{"formula": "Mg4OsN4", "sg": "P-43m", "xc": "PBEsol", "remark": "doubtful", "total magnetic moment per atom [μ_B/atom]": 0.2}